Calculated properties

[Cr(C₂H₃N₃)(H₂O)₅]³⁺ + C₂H₃N₃ ⇌ [Cr(C₂H₃N₃)₂(H₂O)₄]³⁺ + H₂O in water, ligand, in any protonation state: 1,2,4-triazole
functional: PBE0-D3(BJ)/SMD//B3LYP-D4 with 12 explicit outer waters
remark: the same calculation in ωB97M-V/SMD missed its lab check; the method's mean absolute error on like measurements is 3.3 log units
log10 of the binding constant at 25 °C: 1.7

aqueous equilibrium [Cu(NO3)2(H2O)4] + NO3⁻ ⇌ [Cu(NO3)3(H2O)2]⁻ + 2 H2O, ligand, in any protonation state: nitrate
functional: ωB97M-V/C-PCM//B3LYP-D4 with no outer waters
remark: the same calculation in ωB97M-V/SMD missed its lab check
log10 of the binding constant at 25 °C: 3.7

formation of [Au(C₂O₄)₂]⁻ from [Au(C₂O₄)(H₂O)₂]⁺ and C₂O₄²⁻ in aqueous solution with release of 2 H₂O, ligand, in any protonation state: oxalate
functional: r²SCAN-D4/SMD//B3LYP-D4 with no outer waters
remark: the same calculation in ωB97M-V/SMD missed its lab check; the method's mean absolute error on like measurements is 10.1 log units
log10 of the binding constant at 25 °C: 30.3

complex formation in aqueous solution according to [Cu(H₂O)₄]⁺ + C₆H₁₈N₄ ⇄ [Cu(C₆H₁₈N₄)]⁺ + 4 H₂O, ligand, in any protonation state: triethylenetetramine
functional: ωB97M-V/SMD//B3LYP-D4 with 12 explicit outer waters
remark: this method missed its lab check; the method's mean absolute error on like measurements is 2.5 log units
log10 of the binding constant at 25 °C: 14.4
standard Gibbs energy of reaction at 25 °C: -82.5 kJ/mol

the aqueous equilibrium [Rh(H2O)6]³⁺ + C2H3O2⁻ ⇌ [Rh(C2H3O2)(H2O)5]²⁺ + H2O, ligand, in any protonation state: acetate
functional: r²SCAN-D4/SMD//B3LYP-D4 with 12 explicit outer waters
remark: the same calculation in ωB97M-V/SMD missed its lab check; the method's mean absolute error on like measurements is 2.9 log units
log10 of the binding constant at 25 °C: 5.9

the aqueous equilibrium [Al(C2H4NO2)2(H2O)2]⁺ + C2H4NO2⁻ ⇌ [Al(C2H4NO2)3] + 2 H2O, ligand, in any protonation state: glycinate
functional: ωB97M-V/SMD//B3LYP-D4 with no outer waters
remark: this method missed its lab check; the method's mean absolute error on like measurements is 9.3 log units
log10 of the binding constant at 25 °C: 15.3
standard Gibbs energy of reaction at 25 °C: -87.3 kJ/mol

complexation reaction [V(H₂O)₆]³⁺ + C₄H₄O₆²⁻ = [V(C₄H₄O₆)(H₂O)₄]⁺ + 2 H₂O in water, ligand, in any protonation state: L-tartrate
functional: ωB97M-V/SMD//B3LYP-D4 with 12 explicit outer waters
remark: this method missed its lab check; the method's mean absolute error on like measurements is 2.5 log units
log10 of the binding constant at 25 °C: 5.5
standard Gibbs energy of reaction at 25 °C: -31.4 kJ/mol

the aqueous equilibrium [CuBr(H2O)4]⁺ + Br⁻ ⇌ [CuBr2(H2O)3] + H2O
functional: ωB97M-V/SMD//B3LYP-D4 with no outer waters
remark: this method missed its lab check; the method's mean absolute error on like measurements is 9.3 log units
log10 of the binding constant at 25 °C: 6.3
standard Gibbs energy of reaction at 25 °C: -35.8 kJ/mol

[Ir(H₂O)₆]³⁺ + C₆H₅N₃ ⇌ [Ir(C₆H₅N₃)(H₂O)₅]³⁺ + H₂O in water, ligand, in any protonation state: benzotriazole
functional: LC-ωPBE-D3(BJ)/SMD//B3LYP-D4 with no outer waters
remark: the same calculation in ωB97M-V/SMD missed its lab check; the method's mean absolute error on like measurements is 10.4 log units
log10 of the binding constant at 25 °C: 11.1

the aqueous equilibrium [Mn(H2O)6]³⁺ + NO3⁻ ⇌ [Mn(HNO3)(OH)(H2O)4]²⁺ + H2O, ligand, in any protonation state: nitrate
functional: PBE0-D3(BJ)/SMD//B3LYP-D4 with no outer waters
remark: the same calculation in ωB97M-V/SMD missed its lab check; the method's mean absolute error on like measurements is 10.0 log units
log10 of the binding constant at 25 °C: 5.2

complexation reaction [Ga(H₂O)₆]³⁺ + C₁₀H₈N₂ = [Ga(C₁₀H₈N₂)(H₂O)₄]³⁺ + 2 H₂O in water, ligand, in any protonation state: 2,2′-bipyridine
functional: r²SCAN-D4/SMD//B3LYP-D4 with 12 explicit outer waters
remark: the same calculation in ωB97M-V/SMD missed its lab check; the method's mean absolute error on like measurements is 2.9 log units
log10 of the binding constant at 25 °C: 8.0

aqueous complex formation ([Y(H₃SiO₄)(H₂O)₇]^2+ + H₃SiO₄^- = [Y(H₃SiO₄)₂(H₂O)₆]^+ + H₂O), ligand, in any protonation state: silicate
functional: LC-ωPBE-D3(BJ)/SMD//B3LYP-D4 with no outer waters
remark: the same calculation in ωB97M-V/SMD missed its lab check; the method's mean absolute error on like measurements is 10.4 log units
log10 of the binding constant at 25 °C: 10.1

the aqueous equilibrium [Au(C3H4N2)(H2O)3]³⁺ + C3H4N2 ⇌ [Au(C3H4N2)2(H2O)2]³⁺ + H2O, ligand, in any protonation state: pyrazole
functional: DLPNO-CCSD(T)/CBS//B3LYP-D4 plus ωB97M-V/SMD solvation with no outer waters
remark: the same calculation in ωB97M-V/SMD missed its lab check; the method's mean absolute error on like measurements is 9.5 log units
log10 of the binding constant at 25 °C: 15.1

complexation reaction [Ce(H₂O)₈]³⁺ + C₄H₅NO₄²⁻ = [Ce(C₄H₅NO₄)(H₂O)₆]⁺ + 2 H₂O in water, ligand, in any protonation state: L-aspartate
functional: PBE0-D3(BJ)/SMD//B3LYP-D4 with no outer waters
remark: the same calculation in ωB97M-V/SMD missed its lab check; the method's mean absolute error on like measurements is 10.0 log units
log10 of the binding constant at 25 °C: 17.1

complexation reaction [Ga(H₂O)₆]³⁺ + C₈H₄O₄²⁻ = [Ga(C₈H₄O₄)(H₂O)₄]⁺ + 2 H₂O in water, ligand, in any protonation state: phthalate
functional: PBE0-D3(BJ)/SMD//B3LYP-D4 with 12 explicit outer waters
remark: the same calculation in ωB97M-V/SMD missed its lab check; the method's mean absolute error on like measurements is 3.3 log units
log10 of the binding constant at 25 °C: 4.2

the aqueous equilibrium [Hg(H2O)6]²⁺ + C5H7O2⁻ ⇌ [Hg(C5H7O2)(H2O)3]⁺ + 3 H2O, ligand, in any protonation state: acetylacetonate
functional: DLPNO-CCSD(T)/CBS//B3LYP-D4 plus ωB97M-V/SMD solvation with no outer waters
remark: the same calculation in ωB97M-V/SMD missed its lab check; the method's mean absolute error on like measurements is 9.5 log units
log10 of the binding constant at 25 °C: 26.8